Simulation summary

| formula | space group | case | expt. | theory | remark | E_vac − E_VBM [eV] |
|---|---|---|---|---|---|---|
| monoclinic Ba2ZnSi2O7(110) surface | C2/c | - | - | r2SCAN | - | 5.90 |
| tetragonal ZrSnO3(110) surface | I4/m | - | - | r2SCAN | - | 5.51 |
| tetragonal cadmium chloride (CdCl2) | I-42d | (100) slab | - | r2SCAN+rVV10 | - | 7.85 |
| orthorhombic cadmium selenite (CdSeO3) | Pnma | (001) slab | - | r2SCAN+rVV10 | - | 6.91 |
| Sr2FeTaO6 | P21/c | (11-3) surface | - | r2SCAN+U | - | 5.75 |
| tetragonal Zn2VO4(110) surface | P4_122 | - | - | r2SCAN | - | 4.64 |
| AlWO4 | C2/m | (20-1) surface | - | r2SCAN+U | - | 6.08 |
| trigonal LiTmTe2(0001) surface | P-3m1 | - | - | r2SCAN+rVV10 | 4f levels left out | 3.63 |
| moganite (silica) | - | (20-1) slab | SiO2 (amorphous): ionisation energy 9.4 eV | r2SCAN | - | 8.44 |
| CsTlO | C2/m | (100) surface | - | r2SCAN | - | 3.37 |
| tetragonal ordered Cd0.25Zn0.75O(102) surface | I-42m | - | - | r2SCAN | - | 5.90 |
| CaTm2Te4 | P2/m | (111) surface | - | r2SCAN | 4f levels left out | 5.23 |
| Ba3SnO4 | Pnma | (210) surface | - | r2SCAN | - | 2.31 |
| orthorhombic barium orthoplumbate (Ba2PbO4) | Pbam | (111) slab | - | r2SCAN | - | 3.97 |
| tetragonal silver gallium telluride (AgGaTe2) | P-4m2 | (112) slab | - | r2SCAN+rVV10 | - | 5.20 |
| orthorhombic SrGa2Te4(011) surface | Cccm | - | - | r2SCAN | - | 5.71 |